Calculated properties

r2SCAN meta-GGA gives AuPd<sub>2</sub>Ac<sub>2</sub> [Cmmm, no. 65] a main component V<sub>zz</sub> of the EFG tensor at Au of -29.0 ×10²¹ V/m², an electric field gradient asymmetry η at the gold nucleus of 0.06, an absolute value of eQV_zz/h at the gold nucleus of 384 MHz and a position of the highest-frequency peak in the gold NQR spectrum of 192 MHz.
r2SCAN meta-GGA predicts that gold [I4/mmm, no. 139] has a main component V<sub>zz</sub> of the EFG tensor at Au of -4.67 ×10²¹ V/m², an electric field gradient asymmetry η at the gold nucleus of 0.00, an absolute value of eQV_zz/h at the gold nucleus of 61.7 MHz and a position of the highest-frequency peak in the gold NQR spectrum of 30.9 MHz.
r2SCAN+rVV10 gives bismuth (0001)/barium fluoride (111) (fluorite type) an interfacial separation of 2.95 Å.
r2SCAN with HSE06 band edges predicts that nitrogen substituting for oxygen in ilmenite-type calcium stannate has a number of unpaired electrons in the +2 charge state of 1, a number of unpaired electrons in the +1 charge state of 0.00, a number of unpaired electrons in the 0 charge state of 1 and a number of unpaired electrons in the -1 charge state of 0.00.
r2SCAN+rVV10 gives AuHg<sub>2</sub>KCl<sub>8</sub> [P-1, no. 2] a main component V<sub>zz</sub> of the EFG tensor at Hg of -56.5 ×10²¹ V/m² and an electric field gradient asymmetry η at the mercury nucleus of 0.12.
r2SCAN meta-GGA predicts that 197Au Mössbauer spectroscopy of Zn<sub>3</sub>AuCu [P2<sub>1</sub>/m, no. 11] has an Au Mössbauer ΔE<sub>Q</sub> of 1.53 mm/s, a main component V<sub>zz</sub> of the EFG tensor at Au of 13.8 ×10²¹ V/m² and an electric field gradient asymmetry η at the gold nucleus of 0.55.
HSE06 hybrid DFT gives N on O's site next to a vacancy of Al in rhombohedral LaAlO3 [R-3c] a metastable trap level E<sub>t</sub> − E<sub>v</sub> (3+/2+) of 1.20 eV, a metastable trap depth E<sub>c</sub> − E<sub>t</sub> (3+/2+) of 4.26 eV, a metastable trap level E<sub>t</sub> − E<sub>v</sub> (+/0) of 2.82 eV, a metastable trap depth E<sub>c</sub> − E<sub>t</sub> (+/0) of 2.65 eV, a metastable trap level E<sub>t</sub> − E<sub>v</sub> (0/−) of 2.44 eV and a metastable trap depth E<sub>c</sub> − E<sub>t</sub> (0/−) of 3.03 eV.
r2SCAN with HSE06 band edges gives nitrogen substituting for oxygen in Ti<sub>3</sub>GeO<sub>8</sub> [C222, no. 21] (4g site at (0, 0.2, 0), under growth conditions most favorable to the defect) a formation energy in the +2 charge state with the Fermi level at the valence band maximum of -0.46 eV.
r2SCAN meta-GGA gives a neutral missing germanium atom in NiTaGe [Pnma, no. 62] (Ge-rich growth conditions) (remark: ends as Ni on Ge's site, 4.4 Å from a vacancy of Ni) an E<sub>form</sub> of 2.1 eV.
r2SCAN meta-GGA gives Pt<sub>2</sub>Rh<sub>2</sub>W [C2/m, no. 12] an electric field gradient asymmetry η at the tungsten nucleus of 0.06, a main component V<sub>zz</sub> of the EFG tensor at Pt of -3.95 ×10²¹ V/m² and an electric field gradient asymmetry η at the platinum nucleus of 0.10.
r2SCAN + SOC predicts that Ni<sub>11</sub>Mg [C2/m, no. 12] has a magnetic anisotropy energy density of 0.051 MJ/m³ and a magnetocrystalline anisotropy energy of 0.0037 meV per magnetic atom.
HSE06 + SOC predicts that Be2Sn2AsP3 [C2] has a thermoelectric power of the undoped crystal at 900 K with density-of-states scattering of 247 μV K⁻¹.
r2SCAN+rVV10 with HSE06 band edges predicts that a tetragonal lanthanum copper oxyselenide (102)/orthorhombic zinc monoantimonide (010) heterostructure (remark: this method missed its lab check) has a ΔE<sub>c</sub> (LaCuOSe relative to ZnSb) of 1.32 eV.
HSE06 + SOC gives p-type conduction in C<sub>16</sub>H<sub>24</sub>AgKN<sub>4</sub>O<sub>12</sub> [I4/m, no. 87] (remark: The holes are so heavy that they may hop rather than move in bands, which the calculation assumes) a Seebeck coefficient α for a doping density of 1e+18/cm³ at 900 K of 800 μV K⁻¹, a Seebeck coefficient α for a doping density of 1e+19/cm³ at 900 K of 602 μV K⁻¹, a Seebeck coefficient α for a doping density of 1e+20/cm³ at 900 K of 404 μV K⁻¹ and a Seebeck coefficient α for a doping density of 1e+21/cm³ at 900 K of 213 μV K⁻¹.
r2SCAN + SOC predicts that Li2ReO3 [R-3c] has a magnetic anisotropy energy density of -23.9 MJ/m³ and a magnetocrystalline anisotropy energy of -7.8 meV per magnetic atom.
r2SCAN+rVV10 gives CrAgP<sub>2</sub>Se<sub>6</sub> [C2, no. 5] a root-mean-square displacement of silver atoms along a at 298 K of 0.172 Å, a root-mean-square displacement of silver atoms along b at 298 K of 0.166 Å, an rms vibrational amplitude of silver in the c direction at 298 K of 0.217 Å, a root-mean-square displacement of chromium atoms along a at 298 K of 0.089 Å, a root-mean-square displacement of chromium atoms along b at 298 K of 0.090 Å and an rms vibrational amplitude of chromium in the c direction at 298 K of 0.111 Å.